{"compound": "chlorinated monoclinic HfO2(-111), with 9.2 Cl per nm²", "system": "reaction Hf* + 4 Cl* + 2 NMe3(g) → Hf vacancy + HfCl4(NMe3)2(g) at a top Hf atom (originally bonded to 4 O and 3 Cl), 1.31 nm² cell", "method": "rev-vdW-DF2//r2SCAN+rVV10", "remark": "not checked against measurements; includes the strain of a crowded layer; may include a rearrangement of the surface", "ΔE_rxn per atom removed (overall reaction) [eV]": -0.83}